{"compound": "MnUBa2S5O", "space_group": "I4mm, No. 107", "method": "HSE", "theoretical E_gap [eV]": 1.6}
{"compound": "triclinic CaGe2O5", "system": "Na_Ge (site 1 of 3), 1 of 8 replaced", "method": "GGA-PBEsol", "total spin moment per cell [μ_B]": 3}